Calculated properties

InGa<sub>4</sub>AlP<sub>6</sub> (space group No. 146), +2% biaxial strain in the (0001) plane
functional: PBEsol
remark: without LO-TO splitting
highest zone-center phonon: 414 cm⁻¹

Ag<sub>2</sub>YInSe<sub>4</sub> (space group No. 82)
functional: LDA
remark: without LO-TO splitting
highest zone-center phonon: 224 cm⁻¹

ZrCoAuIn (space group No. 99)
functional: PET-OMat-S (machine-learned potential)
remark: without LO-TO splitting
highest zone-center phonon: 187 cm⁻¹

Pb<sub>7</sub>SnS<sub>4</sub>Se<sub>4</sub> (space group No. 65)
functional: PBEsol
remark: without LO-TO splitting
highest zone-center phonon: 214 cm⁻¹